Calculated properties

According to HSE, CsBiTa$_2$O$_7$ (Pmc2$_1$) has an electronic permittivity of 3.94, a lowest optical vibration at Γ of 37 cm⁻¹ and a highest vibration at Γ, with the longitudinal shift of 961 cm⁻¹.
According to GGA-PBEsol, Zr$_2$B$_2$S (P6$_3$/mmc) has a resistivity at 300 K of a square wire 8 nm wide of 30.9 μΩ cm.
At the r²SCAN level, KNaZnO$_2$ (C2/m) shows a formation energy of -1.50 eV per atom.
According to r²SCAN, YPdGa (Pnma) has a net magnetic moment of 0.00 μB per atom.
According to r2SCAN+rVV10, Fe3Rh2Sn (P-3m1) has a volume of 14.0 Å³ per atom.
According to strained cells' stresses (r2SCAN), AcGaAlH (P3m1) (temperature: 300, bands: hse06, carriers: holes, doping: 19) has a longitudinal modulus, as AMSET was given it of 143 GPa.
At the r²SCAN level, LaAl$_2$Si$_2$ (P$\bar{3}$m1) shows a resistivity at 300 K of 20.5 μΩ cm.
According to r2SCAN+rVV10, Ag$_2$InRhF$_8$ (Cm) has a volume of 14.4 Å³ per atom.
At the r2SCAN's bands fitted to HSE06's (with spin-orbit coupling) level, K$_6$MgO$_4$ (P6$_3$mc) shows a band gap of the bands used, in HSE06 with spin-orbit coupling of 3.15 eV.
At the a learned potential, on a structure that the potential relaxed and DFT didn't level, CaPt2Hg (P4/mmm) shows a volume by a learned potential, on a structure that it relaxed and DFT didn't of 17.89 Å³ per atom, a formation energy by a learned potential, on a structure that it relaxed and DFT didn't of -0.522 eV per atom and an energy above rivals by a learned potential, on a structure that it relaxed and DFT didn't of 152 meV per atom.
At the r2SCAN+rVV10 level, GaAlSb2 (Pmc21) shows a density of 4.90 g/cm³, an energy above competing phases of 12 meV/atom and a cohesive energy of 3.30 eV/atom.
At the r2SCAN+rVV10 level, K$_2$SnI$_4$ (C2/m) shows a volume of 46.8 Å³ per atom.